First-principles data

A pair made of a vacancy on the O sublattice and Si-site Zr in alpha-quartz silicon dioxide in P3221, trigonal (charge +1, spin 1/2, about C1 symmetry, nucleus: O with 2 Si at 1.59 to 1.65 Å, 1.59 Å from the atom with the most spin) was studied in hybrid DFT (HSE06) (remark: this charge is never the stable one), where its isotropic ¹⁷O hyperfine coupling a equals -61.8 MHz, its axial ¹⁷O hyperfine coupling b (A∥ = a + 2b) equals -12.3 MHz, its quadrupole coupling eQVzz/h of ¹⁷O equals -5.19 MHz, its field-gradient asymmetry η equals 0.14, its net spin on the atom (in its Voronoi cell) equals 0.077 electrons and its net s spin on the atom (in its PAW sphere) equals 0.007 electrons.

Within PBEsol on HSE06 geometries, Hf-site Ni in monoclinic hafnium dioxide (charge +2, spin 1, about C1 symmetry, nucleus: O with 1 Ni at 2.01 Å and 3 Hf at 2.19 to 2.58 Å, 2.96 Å from the atom with the most spin) (remark: a lower, rearranged state exists) is found to have an isotropic ¹⁷O hyperfine coupling a of -4.36 MHz, an axial ¹⁷O hyperfine coupling b (A∥ = a + 2b) of -7.09 MHz, a quadrupole coupling eQVzz/h of ¹⁷O of -5.06 MHz and a net spin on the atom (in its Voronoi cell) of 0.096 electrons.